Calculated properties

| Crystal | Case | Theory | Remark | Potential energy gain after 346.9 fs [eV] | Potential energy gain after 512.1 fs [eV] |
|---|---|---|---|---|---|
| fluorinated monoclinic HfO2(-111), with 18.3 F per nm² | one impact of a neutral 50 eV Xe atom, incident along the normal, aimed at a point 0.1 Å from the highest Hf atom, on a line that passes 0.54 Å from F 1.8 Å above the top and 0.10 Å from Hf at the top, slab at 0 K, depths below the host's highest atom, negative above it | r²SCAN molecular dynamics | one trajectory, not a mean | 16.07 | 13.27 |